DFT results

Calculations on Zr at the coincidence interface of Mo(110) with N-terminated TiN(111) (one solute atom per 0.98 nm², matched at 14:13 surface cells, rotated by 0.8°, TiN strained by 0.2% and -2.7%) with r²SCAN (remark: not checked against measurements; an idealized interface, with no sites tried inside the TiN; the fracture surfaces are metastable) yield a free-surface segregation energy in molybdenum, solute on the Mo fracture surface, referenced to a bulk substitutional site (negative if bound) of -1.32 eV.